Simulation summary

When a Ga atom (bonded to 4 O; to 5 O without the defect; 1.99 Å from the defect) at an O vacancy (charge +2; the missing O was bonded to 2 In and 1 Ga; nearest metals Ga at 2.0 Å, In at 2.4 Å, In at 2.4 Å, Zn at 3.1 Å and Ga at 3.3 Å) in non-crystalline In–Ga–Zn oxide with [In]:[Ga]:[Zn] = 2:1:2 is calculated with LAK on r²SCAN geometries (remark: such values missed their lab check; a learned potential made the glass), the gallium-71 quadrupolar coupling C_Q is 6.6 MHz.
We ran DD-PBE0 on HSE06 geometries on the Si–Sr complex (Si_La–Sr_La) in A-type lanthanum oxide (charge +1, spin 1/2, about C1 symmetry, nucleus: La with 7 O at 2.33 to 2.69 Å, 2.61 Å from the atom with the most spin) (remark: a lower, rearranged state exists) and found that its Voronoi spin population of the atom is 0.014 electrons.
We ran PBEsol on HSE06 geometries on the Sr–vacancy complex (Sr_Hf–V_O) in HfZrO4 (HZO) (Pc) (polar orthorhombic phase, Hf and Zr in alternate (001) planes, charge +1, spin 1/2, on the O site with 2 Hf and 1 Zr at a mean 2.11 Å, about C1 symmetry, nucleus: O with 2 Zr at 2.07 to 2.09 Å, 1 O at 2.20 Å, 1 Sr at 2.65 Å and 1 Hf at 2.83 Å, with the most spin) (remark: this charge is never the stable one) and found that its a_iso(¹⁷O) is -32.9 MHz, its A_dip(¹⁷O) (A∥ = A_iso + 2A_dip) is -63.9 MHz, its quadrupolar coupling constant χ of oxygen-17 is -6.71 MHz and its Voronoi spin population of the atom is 0.420 electrons.
When C on O's site with added F near the interface of amorphous HfO2 on amorphous In2O3 (6.4 Å into the amorphous In2O3 from interface 1) is calculated with HSE06 hybrid DFT (remark: one site in one model; includes a wider rearrangement of the stack; a lower state of another sort isn't counted; an unsure charge correction; its depth differs with its charge; not checked against measurements), the dissociation energy for release of a free F atom, E_F = E_VBM of a-In2O3 is 2.04 eV, the E_bind of F (isolated-atom reference, positive = stable against loss of the atom), E_F at mid-gap of amorphous In2O3 is 3.06 eV and the E_bind of F (isolated-atom reference, positive = stable against loss of the atom), E_F at the amorphous In2O3 CBM is 4.08 eV.